formula; symmetry; case; theory; result
palladium monotelluride (PdTe); -; (11-20) film, film thickness ~10 Å; DFT-LDA; work function 5.07 eV
Ga4AlP4N; Cm; -; GGA-PBE; mean electron effective mass 0.11 m_e